DFT results

crystal & space group & method & average volume per atom [Å³/atom] \\
\hline
La2CuTaN4 (lanthanum copper tantalum nitride) & P4/mmm, No. 123 & r²SCAN & 15.9 \\
Rb4K3NaO4 (rubidium potassium sodium oxide) & P-43m, No. 215 & r²SCAN & 22.6 \\
KLiO (potassium lithium oxide) & P4/nmm, No. 129 & r2SCAN+rVV10 & 12.7 \\
RbPdNbS3 & Cmcm & r²SCAN & 21.9 \\